Computed values

We ran LAK on PdPt2NiSi4 [Pm] (at a pressure of 2 GPa) and found that its density of states within about 0.2 eV of the Fermi level is 0.252 states/eV per atom.